Formula; Space group; measured; Method; Result
La₂Ti₂O₇; P2₁; optical gap = 4.0 eV; DD-RSH-CAM+SOC; calculated band gap 5.67 eV
WSeS; Imm2; -; HSE06+D3; "density 8.541 g/cm³; mean distance to the nearest neighbour 2.429 Å; lattice constant a 3.204 Å; lattice constant b 25.85 Å; lattice constant c 5.537 Å"
Pb2H3I; P-3m1; -; PET-OMat-S (machine-learned potential); volume 19.4 Å³/atom
ordered ZnP₀.₅As₁.₅; Cmc2₁; -; PBEsol; energy of formation -0.04 eV/atom